With r2SCAN meta-GGA, we obtain for Li2SnSSe2 (Imm2) a direction-averaged hole mass mh (harmonic mean) of 0.947 mₑ.
Calculations on monoclinic InCdBiBr2Cl4 (C2) with r2SCAN+SOC yield a direction-averaged hole mass mh (harmonic mean) of 0.801 mₑ and a ΔH_mix relative to InCdBiCl6 (P312) and InCdBiBr6 (P312) of -0.492 meV/atom.
With WC, we obtain for monoclinic Ba2CN2Cl2 (C2/m) (remark: doubtful) a direction-averaged hole mass mh (harmonic mean) of 2.582 mₑ.
With r2SCAN meta-GGA, we obtain for orthorhombic SrPb4Se2S3 (Immm) a direction-averaged hole mass mh (harmonic mean) of 0.202 mₑ, a largest normal-mode wavenumber at the simulation cell's Brillouin-zone center of 224.6 1/cm and a ΔH_mix relative to SrPb4Se5 (Immm) and SrPb4S5 (Immm) of 15.25 meV/atom.